DFT results

Ag3ZnGa6 in #164 was studied in r2SCAN, where its Ag 4d contribution to N(E_F) in states per eV per Ag atom equals 0.052, its Zn 3d contribution to N(E_F) in states per eV per Zn atom equals 0.016, its Ga 4s contribution to N(E_F) in states per eV per Ga atom equals 0.095 and its Ga 4p contribution to N(E_F) in states per eV per Ga atom equals 0.29.
Sr2MgPt2Al in #72 was studied in r2SCAN, where its Sr 4d contribution to N(E_F) in states per eV per Sr atom equals 0.48, its Pt 5d contribution to N(E_F) in states per eV per Pt atom equals 0.19 and its Al 3p contribution to N(E_F) in states per eV per Al atom equals 0.73.
CrIr5 in #65 was studied in r2SCAN, where its Cr 3d contribution to N(E_F) in states per eV per Cr atom equals 0.72 and its Ir 5d contribution to N(E_F) in states per eV per Ir atom equals 0.70.
Within r2SCAN, TiCoGa2 in #63 is found to have a Ti 3d contribution to N(E_F) in states per eV per Ti atom of 0.78, a Co 3d contribution to N(E_F) in states per eV per Co atom of 0.75, a Ga 4s contribution to N(E_F) in states per eV per Ga atom of 0.012 and a Ga 4p contribution to N(E_F) in states per eV per Ga atom of 0.15.
Within r2SCAN, Ti2CoRh in #225 is found to have a Ti 3d contribution to N(E_F) in states per eV per Ti atom of 0.89, a Co 3d contribution to N(E_F) in states per eV per Co atom of 0.21 and a Rh 4d contribution to N(E_F) in states per eV per Rh atom of 0.28.
Within r2SCAN, ordered Ba0.5Ca0.5Pt in #187 is found to have a Ba 5d contribution to N(E_F) in states per eV per Ba atom of 0.53, a Ca 3d contribution to N(E_F) in states per eV per Ca atom of 0.14 and a Pt 5d contribution to N(E_F) in states per eV per Pt atom of 0.076.
TaSiSe in P4/nmm was studied in r²SCAN+rVV10, where its Ta 5d contribution to N(E_F) in states per eV per Ta atom equals 0.83, its Si 3p contribution to N(E_F) in states per eV per Si atom equals 0.065 and its Se 4p contribution to N(E_F) in states per eV per Se atom equals 0.11.
Within r2SCAN, YTiIr in #129 is found to have an Y 4d contribution to N(E_F) in states per eV per Y atom of 1.45, a Ti 3d contribution to N(E_F) in states per eV per Ti atom of 1.42 and an Ir 5d contribution to N(E_F) in states per eV per Ir atom of 0.29.
La6SeCl8 in #148 was studied in r²SCAN+rVV10, where its La 5d contribution to N(E_F) in states per eV per La atom equals 0.84, its La 4f contribution to N(E_F) in states per eV per La atom equals 0.25, its Se 4p contribution to N(E_F) in states per eV per Se atom equals 0.050 and its Cl 3p contribution to N(E_F) in states per eV per Cl atom equals 0.031.
MgRuCuGa in Pmmm was studied in r2SCAN, where its Ru 4d contribution to N(E_F) in states per eV per Ru atom equals 0.63, its Cu 3d contribution to N(E_F) in states per eV per Cu atom equals 0.10, its Ga 4s contribution to N(E_F) in states per eV per Ga atom equals 0.017 and its Ga 4p contribution to N(E_F) in states per eV per Ga atom equals 0.32.
Within r2SCAN, Pd6Ag5S in #71 is found to have a Pd 4d contribution to N(E_F) in states per eV per Pd atom of 0.34, an Ag 4d contribution to N(E_F) in states per eV per Ag atom of 0.051 and a S 3p contribution to N(E_F) in states per eV per S atom of 0.70.
Ag2Mn2InS6 in #12 was studied in r2SCAN, where its Ag 4d contribution to N(E_F) in states per eV per Ag atom equals 0.067, its Mn 3d contribution to N(E_F) in states per eV per Mn atom equals 0.43, its In 5s contribution to N(E_F) in states per eV per In atom equals 0.009, its In 5p contribution to N(E_F) in states per eV per In atom equals 0.039 and its S 3p contribution to N(E_F) in states per eV per S atom equals 0.31.